First-principles data

We ran MVS on Ta3Sn (Pm-3n) and found that its calculated energy band gap is 0.00 eV. Experiment gives Ta3Sn (Pm-3n) a band gap of 0 eV (A15, a metal, no gap). When C4H9NO4Se (Pc) (under 4 GPa) is calculated with rVV10, the calculated energy band gap is 3.25 eV. When Ba4As2O (I4mm) is calculated with GW (G0W0 from r2SCAN), the calculated energy band gap is 1.36 eV. When trigonal Ge4Sb2Te7 is calculated with LDA, the calculated energy band gap is 0.39 eV. When Hg2Mg2S3Se (R-3m) is calculated with HSE06, the calculated energy band gap is 0.00 eV. When CoRhCaP2 (I-4m2) ((100)-plane biaxial strain: +0.75%) is calculated with r²SCAN, the calculated energy band gap is 0.00 eV. When Ga2Ni3Sc (P6_3/mmc) (uniaxially strained by -3% along [0001]) is calculated with HISS+SOC, the calculated energy band gap is 0.00 eV. We ran TASK on NbCu3Se3Te (R3m) and found that its calculated energy band gap is 1.65 eV. When CH8N4O4Te (P-1) ((100)-plane biaxial strain: -2%) is calculated with rVV10, the calculated energy band gap is 2.42 eV. We ran HSEsol on AgCo4Ni3 (P3m1) and found that its calculated energy band gap is 0.00 eV. We ran r²SCAN on Zn2V3 (I4/mmm) (uniaxially strained by +0.5% along [110]) and found that its calculated energy band gap is 0.00 eV. We ran LAK on Al5Co4Ru (Cmmm) ((001)-plane biaxial strain: -2.4%) and found that its calculated energy band gap is 0.00 eV. When Ni2LuSi3 (I4/mmm) (in the ScNi2Si3 lattice) is calculated with PBEsol, the calculated energy band gap is 0.00 eV. We ran r²SCAN on BaSrAs (I4/mmm) and found that its calculated energy band gap is 0.00 eV. When C6H6BFO2 (P2_1/c) ((010)-plane biaxial strain: +2%) is calculated with GW (G0W0 from PBE), the calculated energy band gap is 6.42 eV. We ran MVS on wurtzite CdO (P6_3mc) (from an initial WZ structure) and found that its calculated energy band gap is 0.44 eV. Experiment gives CdO (Fm-3m) an optical gap of 2.3 eV (direct). When ZnSn3Te4 (R-3m) is calculated with r2SCAN+SOC, the calculated energy band gap is 0.00 eV. We ran r²SCAN on Ba2GaO3Br (P4/nmm) and found that its calculated energy band gap is 2.21 eV. When Sn2TaS2Se4 (Cm) is calculated with HSE06+D3(BJ), the calculated energy band gap is 0.00 eV. When Na2La2SbCl5 (I4/mmm) is calculated with vdW-DF-C09, the calculated energy band gap is 0.00 eV. When BiAg8Ca2Sb (P-4m2) ([100]–[001] shear strain: +4.5%) is calculated with HSE06, the calculated energy band gap is 0.00 eV. We ran HSE06 on In4Se3 (Pnnm) (+5.4% shear strain between [010] and [001]) and found that its calculated energy band gap is 0.74 eV. Measurements on unstrained In4Se3 (Pnnm) find a band gap of 0.65 eV (approximate). We ran BEEF-vdW on IrMn2 (Fd-3m) and found that its calculated energy band gap is 0.00 eV. We ran r2SCAN+D3(BJ) on MoWSSe3 (P2_1/m) (under 1 GPa) and found that its calculated energy band gap is 0.92 eV.